ordered In0.5Al0.5As0.5P0.5 (R3m) was studied in SevenNet-l3i5 (machine-learned potential), where its formation energy equals -0.37 eV per atom. matlockite-type BaFI (P4/nmm) (-2.25% uniaxial strain along [110]) was studied in GGA-PBEsol (remark: doubtful: it relaxed to a cell whose proportions differ from the given one's by over 8%), where its electron effective mass equals 0.46 electron masses. TaSi3CGe3 (Cm) was studied in GFN1-xTB (tight binding), where its volume equals 19.0 Å³ per atom. Within PW91, GePt6Si2 (P-62m) is found to have a computed band gap of 0.00 eV.